Simulation summary

compound, space group, case, theory, remark, specific surface energy [J/m^2]
TiV₂C₂, "Immm, No. 71", "(010) surface plane, 4.0 Å film", HSE06, doubtful: it includes the strain energy of another functional's geometry, 2.51
VPd, "P4/mmm, No. 123", "(110) surface plane, 5.6 Å film", r²SCAN, -, 2.36
AgIn₅, "Cmmm, No. 65", "(010) surface plane, 6.5 Å film", r²SCAN, -, 0.39
CaMgGe, P4/nmm, "(100) surface, 13.1 Å film", HSE06, -, 0.92
Fe₄Co₃, "R3̄m, No. 166", "(101̄1) surface plane, 10.1 Å film", MACE-MPA-0 (machine-learned potential), -, 2.78
Co₈Ga, "I4/mmm, No. 139", "(001) surface plane, 5.2 Å film", PET-OMat-S (machine-learned potential), -, 2.42
NbSi, "P2₁3, No. 198", "(001) surface plane, 7.5 Å film", optB88-vdW, doubtful: it includes the strain energy of another functional's geometry, 2.06
Y₅CuGa₄, "P4/mmm, No. 123", "(101) surface plane, 13.7 Å film", HSE06, doubtful: it includes the strain energy of another functional's geometry, 1.35
CoNiAs, "P6̄2m, No. 189", "(101̄0) surface plane, 5.2 Å film", SG4, doubtful: it includes the strain energy of another functional's geometry, 1.73
ScRuSi, P-62m, "(10-10) surface, 5.9 Å film", r²SCAN, -, 2.34
ScZr₂Co, "Pnma, No. 62", "(100) surface plane, 15.4 Å film", BEEF-vdW, doubtful: it includes the strain energy of another functional's geometry, 1.79
Pt₅Au, "P4/mmm, No. 123", "(110) surface plane, 7.9 Å film", HSE06, doubtful: it includes the strain energy of another functional's geometry, 1.81